Calculated properties

| crystal | symmetry | method | remark | calculated Eg [eV] | measured |
|---|---|---|---|---|---|
| Bi₄Pd₂Rh₃Dy₄ | P4̄3m | r²SCAN | 4f levels left out | 0.00 | - |
| ZnSrSiSe₄ | Ama2 | HSE | - | 3.15 | ZnSrSiSe4 (orthorhombic): band gap 1.93 eV |